A freestanding sheet of rhombohedral ScSbSe2Te (#160) (layer number N = 1) was studied in PET-OMat-S+D3(BJ) (machine-learned potential), where its cleavage energy Ecl equals 0.49 J m⁻².